1. free-standing wurtzite (P6_3mc) AlN(11-20) slab with 8 cation layers, pristine surface: LDA on r2SCAN+rVV10 geometries (remark: not checked against measurements) surface energy (mean of both faces) 2.58 J/m², energy relative to the bulk wurtzite (P63mc) phase 537.6 meV per cation, magnitude of the difference between its faces' vacuum levels 0.01 eV
2. low-density non-crystalline SiO2, one NH3 molecule, passing through a ring of 8 Si and 8 O at one periodic cell's bottleneck, centred 2.74 Å from the nearest atom of the undisturbed structure, closest contact 2.21 Å between H of the gas and O of the glass: r2SCAN+rVV10 (remark: the glass is a bond-switching model; the top is approximate, as no saddle converged) length of the hop over the barrier 5.0 Å, largest net move of an atom of the glass in the hop over the barrier 0.1 Å, barrier of that single hop from its shallower side (at coarser settings) 0.31 eV, barrier of that single hop from its deeper side (at coarser settings) 0.32 eV
3. 8-layer stack of BN in Ab Bc Ca Ab Bc Ca Ab Bc stacking, stacking sequence read from the bottom up, capital letters denote anions: rev-vdW-DF2 (remark: not checked against measurements) mean electrostatic potential at layer 8's atoms minus layer 7's (from the bottom) 108.0 mV
4. amorphous oxide of In and Zn in the atomic ratio 1:3, O atom (bonded to 1 In and 3 Zn; 2.78 Å from the defect) at an O vacancy (charge +2; the missing O was bonded to 1 In and 3 Zn; nearest metals Zn at 2.1 Å, In at 2.2 Å, Zn at 2.3 Å, Zn at 2.4 Å and In at 3.4 Å): r2SCAN (remark: not checked against measurements; a learned potential made the glass; includes a lasting rearrangement of the glass; without the cell's charged background, about 0.2 eV higher per unit of positive charge; with the core hole its sign may differ) initial-state O 1s binding-energy shift (relative to its element's mean in the defect-free film) 0.17 eV, initial-state O 1s binding-energy shift (relative to the same atom without the defect) 0.21 eV
5. Cl substituting for Si at the tetragonal WSi2(110)/N-terminated TiN(111) coincidence interface, Si replaced by a solute atom 0.8 Å from the interface, coverage one solute per 0.71 nm², 4 and 9 surface cells matched, relative rotation 0.2°, TiN strained 1.2% and 0.4%: r2SCAN (remark: not checked against measurements; an idealized interface, with no sites tried inside the TiN; the solute relaxes over 1 Å off that site) segregation energy from a substitutional site in bulk WSi2 (negative if bound) -2.23 eV
6. reaction O2* → 2 O* on Ru(0001) precovered with 2.0 tmm per nm², 1.02 nm² cell, tmm: trimethylenemethane: harmonic transition-state theory on rev-vdW-DF2 (remark: this method missed its lab check on clean surfaces' barriers; any barrier to entering the layer is left out; no saddle, as the path falls straight to the products) log10 of the reaction probability per collision from the gas (300 °C, if the layer doesn't block it) 0.0
7. dissociation of LaCl2I into LaClI and Cl in the gas phase: CCSD(T)//ωB97X-D3(BJ) (remark: not checked against measurements) bond dissociation energy at 0 K 5.27 eV
8. hydroxyl-covered hexagonal La2O3(0001) bearing 10.0 OH groups per square nanometer, C atom (in C9H17N2Zr; bonded to 3 H and N; one of 4 alike) of the adsorbed product of the step O-H* + ZrCp(NMe2)3 → O-Zr(C5H5)(NMe2)2* + HNMe2, adsorbate coverage of 0.83 per nm²: PBEsol ΔSCF on r2SCAN+rVV10 geometries (remark: its lab check passed, but had no case like this; one of several forms of this termination; the surface is metastable, as it has a lower form; the product may have lower forms; a little less sure, as it converged slowly) core-level C 1s binding energy (from the vacuum level of the adsorbate-free surface, calibrated to one measured line) 289.05 eV
9. Ir(111), with a quarter layer of O in fcc hollows (2×2), C atom (in C2H5; bonded to 3 H and C; one of 2 alike) of reacted GaEt3 (split into C2H5Ga (on Ir and O), C2H5 (on O) and C2H5 (on Ir)), coverage 0.98 per nm²: PBEsol ΔSCF on r2SCAN+rVV10 geometries (remark: its lab check passed, but had no case like this; other products may be lower) core-level C 1s binding energy (from the Fermi level, calibrated to one measured line) 283.52 eV
10. adsorbate-free Mo(110), N atom (bonded to 2 C and Zr) of intact adsorbed Zr(NMe2)4, adsorbate coverage of 0.89 per nm²: r2SCAN on r2SCAN+rVV10 geometries (remark: the hole is probably overscreened in this small cell; a charge-transfer final state, so the main line may lie higher) Bader charge of N (with the core hole, counting its charge) -1.20 e, adsorbate's gain of Bader electrons with the core hole (which overstates the charge transfer) 0.76
11. gaseous Ga(NH2)3, name: triamidogallium: r2SCAN-D4//ωB97X-D3(BJ) (remark: not checked against measurements; the ion is at best metastable) adiabatic electron affinity -0.07 eV, anion vertical detachment energy 0.66 eV
12. first TS on the Si-N cleavage pathway for HF2⁻ attack on the silicon nitride model cluster Si(NH2)3-NH2 (solvent: water), 3 further explicit waters, etchant at 1 mol/L, associative path; at this point: Si-F forms: ωB97M-V/SMD//B3LYP-D4 Si-N Wiberg bond order (bond to the leaving group) 0.80, intrinsic atomic orbital charge on the central Si 1.75 e, intrinsic atomic orbital charge on the leaving N -1.01 e, Si-F Wiberg bond order (forming bond) 0.17
13. fluorine substituting for oxygen in amorphous indium gallium zinc oxide (In:Ga:Zn = 1:2:1), at EF = E_CBM, against ½F2 and ½O2: HISS (remark: a learned potential made the glass; not checked against measurements; some of its traps are shallow in r2SCAN, and may ionise in a larger cell) standard deviation over sites of the formation energy (charge -1) 0.40 eV
14. amorphous In-Zn oxide (In:Zn = 2:1), O atom (bonded to 2 In and 2 Zn at 1.98 to 2.21 Å), defect-free, quenched sample 2: HSE06 on r2SCAN geometries (remark: such values missed their lab check; a learned potential made the glass) quadrupole coupling C_Q of ¹⁷O -3.28 MHz
15. gas-phase reaction Mo(CO)5(NCMe) → Mo(CO)5 + MeCN, NCMe: acetonitrile: PBE0-D3(BJ) (remark: this method missed its lab check) bond dissociation enthalpy at 298 K 127.1 kJ/mol, reaction entropy at 298 K and 1 bar 153 J/(mol K)
16. polar Pca2₁ phase of HfO2 with 12.5 cat.% Tb and compensating vacancies on 3.12% of O sites, cell and ions relaxed to zero stress, single Hf28Tb4O62 SQS cell, single-domain state, 1 along the long axis, 3 along P measured from the fluorite phase: HSE06 (remark: not checked against measurements) elastic constant C11 321 GPa, elastic constant C22 384 GPa, elastic constant C33 387 GPa, elastic constant C23 130 GPa, elastic constant C13 102 GPa, elastic constant C12 134 GPa